DFT results

r²SCAN gives a neutral niobium vacancy in HfLaN3Nb in No. 11 (24-atom simulation cell, with respect to the elemental phases) a formation enthalpy of 2.81 eV. N12 predicts that a neutral silicon-on-chromium antisite in CrSi2 in No. 70 (36-atom simulation cell, Si-rich chemical potentials) has a formation enthalpy of 2.53 eV. SevenNet-0 (machine-learned potential) predicts that a neutral phosphorus vacancy (6-fold site) in Fe6P4Zr in No. 187 (33-atom simulation cell, with respect to the elemental phases) has a formation enthalpy of 2.66 eV. GGA-PBEsol predicts that a neutral oxygen vacancy (site 4 of 5) in BaNaO7ScSi2 in No. 11 (24-atom simulation cell, with respect to the elemental phases) has a formation enthalpy of 5.81 eV. r2SCAN+rVV10 predicts that a neutral Cu interstitial in Pt2S2SeTe in Cm (36-atom cell, from the pure elements) has a formation enthalpy of 1.23 eV. GGA-PBEsol gives a neutral lutetium vacancy in B2CLu in No. 55 (32-atom simulation cell, with respect to the elemental phases) a formation enthalpy of 4.43 eV. r2SCAN+SOC gives a neutral Te interstitial in Y8Ge5Te in I-4 (28-atom cell, from the pure elements) (remark: doubtful: it includes the strain energy of another functional's geometry) a formation enthalpy of 0.73 eV. HSE predicts that a neutral selenium-on-tellurium antisite (site 4 of 6) in ordered W0.25Mo0.75Se0.5Te1.5 in No. 8 (24-atom simulation cell, with respect to the elemental phases) (remark: doubtful: it includes the strain energy of another functional's geometry) has a formation enthalpy of -0.57 eV. GGA-PBEsol gives a neutral Y vacancy in YAuBi2 in P4/mmm (32-atom cell, from the pure elements) a formation enthalpy of 2.00 eV. GGA-PBEsol predicts that a neutral copper-on-palladium antisite in CuLaPdZn in No. 160 (32-atom simulation cell, with respect to the elemental phases) has a formation enthalpy of 1.06 eV. DFT-LDA predicts that a neutral As-on-Sb antisite (site 4 of 4) in In5GaAs2Sb4 in P1 (36-atom cell, from the pure elements) has a formation enthalpy of -0.14 eV. GGA-PBEsol gives a neutral aluminum vacancy (site 1 of 7) in Al7Co3Ni4 in No. 6 (28-atom simulation cell, with respect to the elemental phases) a formation enthalpy of 3.01 eV. DFT-LDA gives a neutral zirconium-on-tin antisite in Hf2Se10Sn2Zr in No. 164 (45-atom simulation cell, with respect to the elemental phases) (remark: doubtful: it includes the strain energy of another functional's geometry) a formation enthalpy of -2.42 eV. MACE-MPA-0 (machine-learned potential) predicts that a neutral Te vacancy (site 3 of 9) in BiIn3Sb2Te9 in P1 (30-atom cell, from the pure elements) (remark: doubtful: it includes the strain energy of another functional's geometry) has a formation enthalpy of 0.83 eV. r²SCAN gives a neutral zirconium vacancy (next to 3 Mg and 9 Zr) in Mg3Zr4 in No. 176 (28-atom simulation cell, Zr-rich chemical potentials) a formation enthalpy of 2.57 eV. OFR2 predicts that a neutral As vacancy (site 4 of 5) in In8P3As5 in P3m1 (48-atom cell, from the pure elements) (remark: doubtful: it includes the strain energy of another functional's geometry) has a formation enthalpy of 2.57 eV.